First-principles data

We ran DFT (r2SCAN) on Ge2Si (C2/m) and found that its volume is 22 Å³ per atom.
We ran MACE-MPA-0 (machine-learned potential) on LaBi2Pb (P4/mmm) and found that its elastic Debye temperature is 94.94 K.
When α-Si3N4 is calculated with PBE+D3(BJ) (remark: doubtful: it includes the strain energy of another functional's geometry), the energy of formation is -1.1 eV per atom. When it is measured, the formation enthalpy is -850.9 kJ/mol (α).
We ran RPBE on ScAlN2 (1 0 1) (I4_1/amd) (7.7 Å film) and found that its calculated smallest direct gap is 1.720 eV.
We ran DFT (r2SCAN) on thenardite-type Ag2SO4 (0 1 0) (11.3 Å film) and found that its electron affinity is 4.7 eV.
We ran r2SCAN+D3(BJ) on MoSTe (R3m) and found that its energy of formation is -0.6 eV per atom.
We ran SevenNet-l3i5+D3(BJ) (machine-learned potential) on SnSi5C6 (P3m1) and found that its elastic constant C44 is 96.68 GPa, its Poisson's ratio (Hill average) is 0.275 and its Vickers hardness (empirical estimate) is 17.15 GPa.
We ran DFT (r2SCAN) on Sc3AlInN5 (Cm) and found that its mean distance from In to its 6 nearest neighbours is 2.289 Å and its mean distance from Al to its 6 nearest neighbours is 2.155 Å.
We ran DFT (PBEsol) on substitutional Al in Ru (Fm-3m) (1 in 27) (remark: doubtful: it includes the strain energy of another functional's geometry) and found that its substitution energy is -0.9 eV.
When the (100) surface of CdHgS2 (Pca21) (10.8 Å film) is calculated with HSE06@PBE, the ionization potential is 6.4 eV.
We ran DFT (PBE) on a neutral Ta vacancy in TaMo3N4 (P-3m1) (32-atom cell) and found that its density of states within about 0.4 eV of the Fermi level is 0.387 states/eV per atom.
When WGe2 (0 0 1) (I4/mmm) (16.4 Å film) is calculated with DFT (r2SCAN), the density of states within about 0.2 eV of the Fermi level is 0.504 states/eV per atom.